First-principles data

We ran OFR2 on Cr substituting for Ir in fcc Ir (Fm-3m) (1 in 27) and found that its density of states N(E) averaged over approximately E_F ± 0.4 eV is 0.874 states/eV per atom.
When a substitutional Cu impurity at the Rh site in trigonal RhSn (#164) (on 1 of 18 sublattice sites) is calculated with LDA, the density of states N(E) averaged over approximately E_F ± 0.4 eV is 0.418 states/eV per atom.
We ran r²SCAN on a neutral Rb vacancy in Rb2PdAgF6 (I4/mmm) (30-atom cell) and found that its density of states N(E) averaged over approximately E_F ± 0.4 eV is 0.295 states/eV per atom.
We ran r²SCAN on a substitutional Zn impurity at the Fe site in L10 iron platinum (#123) (x_Zn = 25%) and found that its density of states N(E) averaged over approximately E_F ± 0.4 eV is 0.582 states/eV per atom, its DOS spin polarization near E_F is -58.60 %, its total spin magnetic moment of the cell is 11.16 μB and its largest single-site spin moment (m_max) is 3.383 μB.